First-principles data

Q: What does r²SCAN give for Ta$_2$NbRu$_2$Cu intermetallic in P4mm, tetragonal?
A: The E$_{form}$ is -0.17 eV per atom.

Task: estimate the HSE06 result for the $\mathrm{Pb_{Ag}}$ defect in rubidium silver bromide Rb$_2$AgBr$_3$ in Pnma, orthorhombic (1 in 8).
Answer: calculated widest gap in the density of states around E$_F$ 2.597 eV, calculated E$_{LUMO}$ − E$_{HOMO}$ 1.357 eV, M$_{tot}$ per cell 1 Bohr magnetons and max. atomic spin moment m$_s$ 0.348 Bohr magnetons

Task: estimate the PBEsol result for the $\mathrm{V_{Y}}^{0}$ defect (site 3 of 3) in yttrium carbide Y$_5$C in R$\bar{3}$m, rhombohedral (24-atom cell).
Answer: N(E) within ~0.4 eV of E$_F$ 1.252 states/eV per atom

Q: What does r²SCAN give for the $\mathrm{Sb_{P}}$ defect in B8 AlP (1 in 18)?
A: The ΔE$_{sub}$ is 1.66 eV.